First-principles data

AuAlAsCl (space group P3m1, trigonal); rev-vdW-DF2; density 5.075 g/cm³; mean distance to the nearest neighbour 2.516 Å; lattice constant a 4.298 Å; lattice constant c 6.836 Å; mean distance from the Al site to its 4 nearest neighbours 2.616 Å
β-sodium borohydride (space group P4<sub>2</sub>/nmc, tetragonal), relaxed from P-421c; DFT-PBEsol; density 1.194 g/cm³; mean distance to the nearest neighbour 1.428 Å; lattice constant a 4.259 Å; lattice constant c 5.798 Å; shortest distance from Na to another atom 2.415 Å; vs experiment: a = 4.332 Å (low-temperature tetragonal, below 190 K, X-ray diffraction); NaBH4 (Fm-3m): density = 1074 kg/m³ (298 K)
Au<sub>2</sub>NiIn (space group Pmmm, orthorhombic); DFT-PBEsol; density 14.69 g/cm³; mean distance to the nearest neighbour 2.828 Å; lattice constant a 3.988 Å; mean distance from the Ni site to its 12 nearest neighbours 2.831 Å
As (space group Imma), at 2 GPa; PBE+D3(BJ); density 6.211 g/cm³; mean distance to the nearest neighbour 2.495 Å; shortest distance from As to another atom 2.495 Å; vs experiment: As (gray arsenic (α), R-3m) at ambient pressure: density = 5.73 g/cm³
Y<sub>2</sub>MgZrO<sub>6</sub> (space group P2<sub>1</sub>/c, monoclinic); DFT-PBE; density 5.200 g/cm³; mean distance to the nearest neighbour 2.105 Å; lattice constant a 8.022 Å; lattice constant b 5.406 Å; lattice constant c 5.735 Å; β of the conventional cell 91.23 °
wurtzite indium arsenide; DFT-PBE; density 5.318 g/cm³; mean distance to the nearest neighbour 2.677 Å; lattice constant a 4.367 Å; lattice constant c 7.175 Å; mean distance from the As site to its 4 nearest neighbours 2.680 Å; vs experiment: a = 4.274 Å (wurtzite); InAs (F-43m): density = 5.66 g/cm³ (given as specific gravity)
Mg2SSe (space group R3m); DFT-PBEsol; density 2.729 g/cm³; mean distance to the nearest neighbour 2.478 Å; lattice constant a 4.093 Å; lattice constant c 20.09 Å; mean distance from the Mg site to its 4 nearest neighbours 2.509 Å
AlGaAs<sub>2</sub> (space group Cm, monoclinic); DFT-PBEsol; density 4.451 g/cm³; mean distance to the nearest neighbour 2.459 Å
W4S5Te3 (space group Pm); PBE+D3(BJ); density 8.859 g/cm³; mean distance to the nearest neighbour 2.490 Å; lattice constant a 5.664 Å; lattice constant b 3.279 Å; lattice constant c 12.90 Å; β of the conventional cell 90.08 °
LaPt<sub>2</sub>Zn (space group P6<sub>3</sub>/mmc, hexagonal); DFT-PBEsol; density 13.41 g/cm³; mean distance to the nearest neighbour 2.737 Å; lattice constant a 5.549 Å; lattice constant c 16.56 Å; mean distance from the Pt site to its 7 nearest neighbours 2.705 Å
MgFeTi<sub>4</sub>O<sub>8</sub> (space group F-43m, cubic); DFT-PBEsol; density 4.464 g/cm³; mean distance to the nearest neighbour 1.966 Å; lattice constant a 8.409 Å; mean distance from the Fe site to its 4 nearest neighbours 1.918 Å
AlSc<sub>2</sub>GaN<sub>4</sub> (space group C2/m, monoclinic); DFT-PBEsol; density 5.020 g/cm³; mean distance to the nearest neighbour 2.122 Å; lattice constant a 9.985 Å; lattice constant b 3.071 Å; lattice constant c 5.320 Å; β of the conventional cell 100.3 °
RhSn (space group P6<sub>3</sub>/mmc, hexagonal); DFT-PBE; density 9.409 g/cm³; mean distance to the nearest neighbour 2.701 Å; lattice constant a 3.954 Å; lattice constant c 5.776 Å; mean distance from the Rh site to its 8 nearest neighbours 2.748 Å
Ti<sub>3</sub>SnS<sub>8</sub> (space group P-4m2, tetragonal); DFT-PBE; density 3.683 g/cm³; mean distance to the nearest neighbour 2.431 Å; lattice constant a 4.249 Å; lattice constant c 12.96 Å; mean distance from the Ti site to its 4 nearest neighbours 2.401 Å
InGaP2 (space group P3m1); DFT-PBEsol; density 4.510 g/cm³; mean distance to the nearest neighbour 2.406 Å; lattice constant a 3.986 Å; lattice constant c 6.595 Å; mean distance from the P site to its 4 nearest neighbours 2.454 Å
SnOHCl (space group Pmm2, orthorhombic); DFT-PBE; density 3.905 g/cm³; mean distance to the nearest neighbour 1.812 Å; lattice constant a 3.518 Å; lattice constant b 3.844 Å; lattice constant c 5.383 Å; mean distance from the Sn site to its 6 nearest neighbours 2.687 Å
NaBaF3 (space group Pm-3m); DFT-PBEsol; density 4.846 g/cm³; mean distance to the nearest neighbour 2.278 Å; lattice constant a 4.207 Å; mean distance from the Na site to its 6 nearest neighbours 2.104 Å
zinc-blende boron phosphide, biaxial ε<sub>∥</sub> = +1.5%, (001) plane; DFT-PBEsol; density 2.936 g/cm³; mean distance to the nearest neighbour 1.973 Å; shortest distance from B to its first shell of neighbours 1.973 Å; longest distance from B to its first shell of neighbours 1.973 Å; strain normal to the (001) plane -0.701 %; vs experiment: unstrained BP (F-43m): density = 2.9 g/cm³
RuAl2 (space group P4/mmm); DFT-PBEsol; density 5.190 g/cm³; mean distance to the nearest neighbour 2.527 Å; lattice constant a 4.181 Å; lattice constant c 2.838 Å; mean distance from the Ru site to its 10 nearest neighbours 2.589 Å; vs experiment: RuAl2 (Fddd): density = 6.206 g/cm³ (X-ray)
PdSi (palladium monosilicide) (space group Pmmn, orthorhombic); DFT (LDA); density 8.155 g/cm³; mean distance to the nearest neighbour 2.479 Å; lattice constant a 2.894 Å; lattice constant b 4.505 Å; lattice constant c 4.201 Å; mean distance from the Pd site to its 7 nearest neighbours 2.580 Å; vs experiment: PdSi (Pnma): density = 7.69 g/cm³
PtTi (space group P213); DFT-r2SCAN (remark: doubtful); density 12.47 g/cm³
Zr3C2 (space group P63/mmc); DFT-r2SCAN; density 6.225 g/cm³; mean distance to the nearest neighbour 2.275 Å; lattice constant a 3.325 Å; lattice constant c 16.59 Å; mean distance from the Zr site to its first shell of neighbours 2.317 Å
SrCaZr<sub>2</sub>O<sub>6</sub> (space group P4/mmm, tetragonal); DFT (LDA); density 4.940 g/cm³; mean distance to the nearest neighbour 2.212 Å; lattice constant a 5.780 Å; lattice constant c 4.086 Å; mean distance from the Zr site to its 6 nearest neighbours 2.043 Å
SiSn (space group Pm-3m, cubic); DFT-PBE; density 5.657 g/cm³; mean distance to the nearest neighbour 3.036 Å; lattice constant a 3.506 Å; shortest distance from Sn to another atom 3.036 Å
Hf<sub>2</sub>SeTe<sub>3</sub> (space group Pm, monoclinic); DFT-r2SCAN; density 7.264 g/cm³; mean distance to the nearest neighbour 2.779 Å; lattice constant a 6.823 Å; lattice constant b 3.944 Å; lattice constant c 6.956 Å; β of the conventional cell 90.32 °
ZrN (zirconium nitride) (space group P6<sub>3</sub>/mmc, hexagonal); DFT (LDA); density 7.229 g/cm³; mean distance to the nearest neighbour 2.299 Å; lattice constant a 3.153 Å; lattice constant c 5.614 Å; shortest distance from Zr to another atom 2.299 Å; vs experiment: ZrN (phase not stated): density = 7.09 g/cm³ (cubic)
δ-titanium nitride; DFT-PBEsol; density 5.522 g/cm³; mean distance to the nearest neighbour 2.103 Å; lattice constant a 4.206 Å; mean distance from the Ti site to its 6 nearest neighbours 2.103 Å; vs experiment: density = 5.4 g/cm³ (cubic, 293 K), a = 4.22 Å
PbSi<sub>5</sub>C<sub>5</sub>Sn (space group P3m1, trigonal); rev-vdW-DF2; density 5.349 g/cm³; mean distance to the nearest neighbour 2.007 Å; lattice constant a 3.120 Å; lattice constant c 19.38 Å; mean distance from the Pb site to its first shell of neighbours 2.812 Å
ZnO (zinc oxide) (space group P4<sub>2</sub>/mnm, tetragonal); DFT-PBE; density 5.202 g/cm³; mean distance to the nearest neighbour 1.971 Å; lattice constant a 5.622 Å; lattice constant c 3.287 Å; shortest distance from Zn to another atom 1.971 Å; vs experiment: ZnO (phase not stated): density = 5.68 g/cm³ (single crystal, hexagonal, class 6mm)
W<sub>3</sub>NbSe<sub>6</sub>Te<sub>2</sub> (space group P3m1, trigonal); PBE+D3(BJ); density 8.954 g/cm³; mean distance to the nearest neighbour 2.584 Å; lattice constant a 3.369 Å; lattice constant c 25.91 Å; mean distance from the Nb site to its 6 nearest neighbours 2.583 Å
LuLaSn<sub>6</sub> (space group P4/mmm, tetragonal); DFT-PBE; density 7.938 g/cm³; mean distance to the nearest neighbour 3.312 Å; lattice constant a 4.773 Å; lattice constant c 9.421 Å; mean distance from the La site to its 12 nearest neighbours 3.402 Å
BiGa<sub>4</sub>AlN<sub>6</sub> (space group P3m1, trigonal); DFT-PBE; density 6.449 g/cm³; mean distance to the nearest neighbour 1.989 Å; lattice constant a 3.263 Å; lattice constant c 16.72 Å; mean distance from the Bi site to its 4 nearest neighbours 2.369 Å